| Crystal | Space group | System | Theory | Work function [eV] |
|---|---|---|---|---|
| IrPd2NiGe2(001) slab | P-4m2, #115 | thickness t = 12.7 Å | optB88-vdW | 4.80 |